Within DFT-r2SCAN, a Sn-for-Al substitution (SnAl) in rhombohedral perovskite AlLaO3 (lowest-energy configuration for each charge state) (remark: rough, as the host's stress is far from linear; not checked against measurements) is found to have a minimum eigenvalue of the elastic dipole tensor P(q = +1), electron chemical potential at the VBM (positive for a defect that expands the host) of 15.4 eV, an elastic dipole P_mid (intermediate eigenvalue, positive for outward expansion of the crystal), charge +1, E_F = VBM of 17.7 eV and a largest elastic dipole eigenvalue at charge +1, Fermi energy at the valence-band maximum (positive if the lattice expands) of 17.7 eV.
A C–Ga defect pair (CO–GaAl) in alpha-Al2O3 (lowest-energy configuration for each charge state) was studied in DD-r²SCAN (remark: the supercell may bias an open shell's anisotropy; not checked against measurements), where its minimum eigenvalue of the elastic dipole tensor P(q = -1), electron chemical potential at the VBM (positive for a defect that expands the host) equals 7.8 eV, its elastic dipole P_mid (intermediate eigenvalue, positive for outward expansion of the crystal), charge -1, E_F = VBM equals 19.8 eV and its largest elastic dipole eigenvalue at charge -1, Fermi energy at the valence-band maximum (positive if the lattice expands) equals 21.9 eV.
Within DFT-HSE06, a Si–vacancy defect pair (SiB–VB) in cubic BAs (lowest-energy configuration for each charge state) (remark: not checked against measurements) is found to have a minimum eigenvalue of the elastic dipole tensor P(q = -2), electron chemical potential at the VBM (positive for a defect that expands the host) of 8.3 eV, an elastic dipole P_mid (intermediate eigenvalue, positive for outward expansion of the crystal), charge -2, E_F = VBM of 10.7 eV and a largest elastic dipole eigenvalue at charge -2, Fermi energy at the valence-band maximum (positive if the lattice expands) of 11.0 eV.
Within DFT-r2SCAN, a C–Zr defect pair (CO–ZrGa) in β-Ga2O3 (lowest-energy configuration for each charge state) (remark: not checked against measurements) is found to have a minimum eigenvalue of the elastic dipole tensor P(q = -1), electron chemical potential at the VBM (positive for a defect that expands the host) of 17.6 eV, an elastic dipole P_mid (intermediate eigenvalue, positive for outward expansion of the crystal), charge -1, E_F = VBM of 20.2 eV and a largest elastic dipole eigenvalue at charge -1, Fermi energy at the valence-band maximum (positive if the lattice expands) of 22.3 eV.
Within DFT-HSE06, a Be–H defect pair (Be_C–H_i) in diamond (C) (lowest-energy configuration for each charge state) is found to have a lowest principal elastic dipole moment at charge 0 (positive sign: defect expands the lattice) of 8.9 eV, an intermediate principal elastic dipole component, charge 0 (sign convention: positive = expansive) of 21.8 eV and a largest eigenvalue of the defect force-dipole tensor at charge 0 (positive when the defect expands the lattice) of 23.4 eV.
Within DFT-HSE06, vanadium (V, which isn't a vacancy) on Si's site in 3C-SiC [F-43m] (in its lowest form at each charge) (remark: not checked against measurements) is found to have a lowest principal elastic dipole moment at charge 0 (positive sign: defect expands the lattice) of 4.6 eV, an intermediate principal elastic dipole component, charge 0 (sign convention: positive = expansive) of 4.6 eV and a largest eigenvalue of the defect force-dipole tensor at charge 0 (positive when the defect expands the lattice) of 7.1 eV.
Within DFT-r2SCAN, a Te–Zn defect pair (TeSi–ZnSi) in diamond cubic Si (lowest-energy configuration for each charge state) is found to have a minimum eigenvalue of the elastic dipole tensor P(q = +1), electron chemical potential at the VBM (positive for a defect that expands the host) of 4.4 eV, an elastic dipole P_mid (intermediate eigenvalue, positive for outward expansion of the crystal), charge +1, E_F = VBM of 10.4 eV and a largest elastic dipole eigenvalue at charge +1, Fermi energy at the valence-band maximum (positive if the lattice expands) of 11.5 eV.
Within DD-r²SCAN, a F–Sn defect pair (FO–SnZn) in wurtzite ZnO [P63mc, no. 186] (lowest-energy configuration for each charge state) (remark: the pair may not be bound; not checked against measurements) is found to have a minimum eigenvalue of the elastic dipole tensor P(q = +3), electron chemical potential at the VBM (positive for a defect that expands the host) of 17.4 eV, an elastic dipole P_mid (intermediate eigenvalue, positive for outward expansion of the crystal), charge +3, E_F = VBM of 25.0 eV and a largest elastic dipole eigenvalue at charge +3, Fermi energy at the valence-band maximum (positive if the lattice expands) of 25.0 eV.
Ge on Si's site next to interstitial O in α-quartz SiO2 [P3221] (in its lowest form at each charge) was studied in DFT-r2SCAN (remark: the supercell may bias an open shell's anisotropy; not checked against measurements), where its minimum eigenvalue of the elastic dipole tensor P(q = -1), electron chemical potential at the VBM (positive for a defect that expands the host) equals 0.2 eV, its elastic dipole P_mid (intermediate eigenvalue, positive for outward expansion of the crystal), charge -1, E_F = VBM equals 2.8 eV and its largest elastic dipole eigenvalue at charge -1, Fermi energy at the valence-band maximum (positive if the lattice expands) equals 7.3 eV.
Within DFT-r2SCAN, an O–Si defect pair (OAs–SiAl) in zinc-blende AlAs [F-43m, no. 216] (lowest-energy configuration for each charge state) (remark: the pair may not be bound; not checked against measurements) is found to have a minimum eigenvalue of the elastic dipole tensor P(q = +2), electron chemical potential at the VBM (positive for a defect that expands the host) of -10.8 eV, an elastic dipole P_mid (intermediate eigenvalue, positive for outward expansion of the crystal), charge +2, E_F = VBM of 0.0 eV and a largest elastic dipole eigenvalue at charge +2, Fermi energy at the valence-band maximum (positive if the lattice expands) of 0.9 eV.
A Ni–vacancy defect pair (NiCa–VCa) in CaF2 [Fm-3m, no. 225] (most stable configuration on the diffusion path) was studied in DFT-r2SCAN (remark: a rival form or path lies close; the supercell may bias an open shell's anisotropy; not checked against measurements), where its minimum eigenvalue of the elastic dipole tensor P(q = -2), electron chemical potential at the VBM (positive for a defect that expands the host) equals 0.9 eV, its elastic dipole P_mid (intermediate eigenvalue, positive for outward expansion of the crystal), charge -2, E_F = VBM equals 4.9 eV and its largest elastic dipole eigenvalue at charge -2, Fermi energy at the valence-band maximum (positive if the lattice expands) equals 10.1 eV.
Within DFT-r2SCAN, interstitial Ar in anatase TiO2 [I41/amd] (in the lowest form on its migration path) (remark: a rival form or path lies close; not checked against measurements) is found to have a lowest principal elastic dipole moment at charge 0 (positive sign: defect expands the lattice) of 11.8 eV, an intermediate principal elastic dipole component, charge 0 (sign convention: positive = expansive) of 12.8 eV and a largest eigenvalue of the defect force-dipole tensor at charge 0 (positive when the defect expands the lattice) of 15.5 eV.